Calculated properties

r2SCAN+U+rVV10 gives Mn₂WO₇ (space group P3c1) a magnetic moment per atom of 0.0 μB per atom.
r²SCAN predicts that Y₂Ge (space group P3̄m1) has a highest magnetic moment on any atom of 0.08 μB, a saturation magnetization of 0.00 T and a magnitude of the spin polarisation P at the Fermi energy of 0.00 %.
r2SCAN+rVV10 gives Ga2SiS5 (space group P2) a theoretical bandgap of 2.2 eV.
r²SCAN gives ThGaSi (space group P6̄m2) a volume per atom of 21 Å^3/atom.